First-principles data

V3TaHf2C4 [P-3m1], in the Ti2TaV3C4 lattice by DFT-HSE06 -> magnetic moment per atom 0.28 μ_B/atom
CAl4Br6O [R3m], in the CAl4Cl6O lattice by HSE06+D3(BJ) -> calculated lowest direct band-gap energy E_dir 2.957 eV
IrCo3Ge4 [C2/m] by AM05 (remark: doubtful: it includes the strain energy of another functional's geometry) -> ΔE_f -0.28 eV atom⁻¹
magnesium molybdate (MgMoO4) [I4_1/a] by DFT-r2SCAN -> lowest Γ-point phonon frequency excluding acoustic modes (imaginary reported as negative) 96.54 cm^-1
AlGaTe2 [Cm], -3% biaxial strain in the (001) plane by DFT (LDA) -> calculated lowest direct band-gap energy E_dir 1.496 eV
CoPd4Zn [P4/mmm] by SCAN+rVV10 -> electronic density of states near the Fermi level (within about 0.2 eV) 0.570 states/eV per atom, spin polarisation of the electronic states near the Fermi level -44.47 %, largest atomic spin magnetic moment 2.226 Bohr magnetons
Co5IrSc6 [Cmmm], +3% strain applied along the [001] axis by HSE12s -> magnetic moment per atom 0.16 μ_B/atom
Ga3PAs2 [I-4m2] by DFT-r2SCAN -> θ_D from elastic constants 379.3 K
Mo2GaC [P-6m2], +1.5% shear strain between [1-100] and [11-20] by PBEsol+DMFT -> largest long-lived d-shell local moment in the paramagnetic state 0.140 Bohr magnetons, largest instantaneous d-shell magnetic moment 1.752 Bohr magnetons, m*/m_band 1.134
hexagonal tungsten trioxide [P6/mmm] by DFT (LDA) (remark: doubtful) -> directional harmonic mean hole mass ⟨1/m_h*⟩⁻¹ 1.743 m_e
Ni2Pd3CoFe2 [R3m], at a pressure of 1.5 GPa by DFT-r2SCAN -> cell length a 2.641 Å, unit-cell parameter c 50.46 Å, D_calc 9.923 g/cc, average nearest-neighbor distance 2.526 Å, smallest first-neighbour distance of palladium 2.611 Å, longest Pd bond length in the first coordination shell 2.834 Å
TlKBr2 [R-3m] by DFT-r2SCAN -> calculated bandgap energy 3.71 eV